DFT results

| formula | symmetry | case | experiment | theory | remark | formation energy from the elements [eV/atom] |
|---|---|---|---|---|---|---|
| Cu2 Ge2 Sr1 | No. 139 | - | - | PBE+D3(BJ) | doubtful: it includes the strain energy of another functional's geometry | -0.4 |
| Al1 As3 In2 | No. 119 | - | - | GGA-PBE | - | -0.3 |
| ordered TiGa0.5Al0.5 | No. 47 | - | - | GGA-PBE | doubtful: it includes the strain energy of another functional's geometry | -0.4 |
| ordered Sc0.75Al0.25N | No. 166 | - | - | r2SCAN+D3(BJ)-ATM | - | -2.0 |
| Al1 Ga1 In1 N3 | No. 4 | - | - | LDA | - | -0.9 |
| Pb1 Zn3 | No. 221 | - | - | RPBE | - | 0.2 |
| As3 Bi2 Ca3 P1 Zn6 | No. 157 | - | - | optB88-vdW | doubtful: it includes the strain energy of another functional's geometry | -0.5 |
| Nb1 Ru3 Ta2 | No. 123 | - | - | GGA-PBE | - | -0.3 |
| Pt1 Te1 | No. 166 | - | - | rev-vdW-DF2 | - | -0.3 |
| MoSeTe | P63mc | - | - | LDA | - | -0.4 |
| ThGeSe | I4/mmm | - | - | LDA | doubtful: it includes the strain energy of another functional's geometry | -1.3 |
| ordered Sn0.5Ge0.5Se | No. 31 | - | - | r2SCAN+rVV10 | - | -0.3 |
| Bi2Sb2STe5 | Pm | - | - | PBE+D3 | doubtful: it includes the strain energy of another functional's geometry | -0.2 |
| As1 Br1 Na1 Y1 | No. 160 | - | - | PET-OMat-S (machine-learned potential) | - | -1.4 |
| Ba2 Bi1 P1 Zn1 | No. 46 | - | - | GGA-PBE | - | -0.8 |
| Mg1 O1 | No. 136 | - | Mg1 O1 (Fm-3m): formation enthalpy = -601.6 kJ/mol | AM05 | doubtful: it includes the strain energy of another functional's geometry | -2.6 |
| ordered Ca3Si0.5Ge0.5O | No. 44 | - | - | PBE+D3(BJ) | doubtful: it includes the strain energy of another functional's geometry | -1.6 |
| S1 Se1 Ta1 | No. 11 | nanosheet, thickness 1 layer | - | rev-vdW-DF2 | doubtful: it includes the strain energy of another functional's geometry | -0.9 |
| Bi1 S3 Sb1 | - | nanosheet | - | LDA | doubtful: it includes the strain energy of another functional's geometry | -0.3 |
| O3 S3 Sc4 | No. 155 | - | - | SevenNet-l3i5 (machine-learned potential) | - | -2.5 |
| ordered In0.6Al0.2Ga0.2As | No. 8 | - | - | r²SCAN | doubtful: it includes the strain energy of another functional's geometry | -0.4 |
| As2 Ga6 P1 Sb3 | No. 157 | - | - | r²SCAN | doubtful: it includes the strain energy of another functional's geometry | -0.3 |
| ordered Sn0.4Ge0.6Se0.4S0.6 | No. 8 | - | - | GGA-PBE | doubtful: it includes the strain energy of another functional's geometry | -0.3 |
| O5 Ta2 | No. 65 | - | O5 Ta2 (phase not stated): formation enthalpy = -2050 kJ/mol (293 K) | GGA-PBE | doubtful: it includes the strain energy of another functional's geometry | -3.0 |
| Mo1 S3 Se3 W2 | No. 8 | nanosheet, thickness 1 layer | - | optB86b-vdW | doubtful: it includes the strain energy of another functional's geometry | -0.7 |
| N2 O1 Ti2 | No. 36 | - | - | MACE-MPA-0 (machine-learned potential) | - | -1.9 |
| C1 Si1 Sn2 | No. 156 | - | - | SevenNet-l3i5 (machine-learned potential) | - | 0.7 |
| O1 Y1 | No. 225 | - | - | GGA-PBE | - | -2.8 |
| Cl1 Ge2 N1 | No. 31 | nanosheet, thickness 1 layer | - | rev-vdW-DF2 | - | -0.2 |
| Fe2 Ni3 Pt3 | No. 25 | - | - | GGA-PBEsol | - | -0.1 |
| Co1 Cu3 | No. 225 | - | - | GGA-PBE | - | 0.2 |
| B2 C1 Hg1 Si1 | No. 31 | - | - | PET-MAD-S 1.6 (machine-learned potential) | - | 0.4 |